DFT results

GGA-PBEsol predicts that the band of the Si-Cl stretch of Cl bonded to Si (mixed with the motion of the slab's own bonds; one mode per cell) at the reacting site before the step Cl* + H* → HCl(g) (at the two atoms of one dimer (Si-Cl and Ge-H)) on otherwise clean Si(001)-2×1 (2.4 nm² cell) has a harmonic wavenumber of 504 cm-1.